Computed values

1. amorphous In-Zn oxide (In:Zn = 1:1), O atom (bonded to 4 In; 2.86 Å from the defect) at interstitial H (charge +1; as a hydroxyl; nearest metals Zn at 2.2 Å, In at 2.6 Å, In at 2.7 Å, In at 2.7 Å and In at 2.9 Å): DFT-r2SCAN (remark: not checked against measurements; a learned potential made the glass; without the cell's charged background, about 0.2 eV higher per unit of positive charge; with the core hole its sign may differ) initial-state O 1s core-level binding energy shift relative to the O average in the defect-free film 0.34 eV, initial-state O 1s core-level binding energy shift relative to the same atom in the defect-free structure -0.17 eV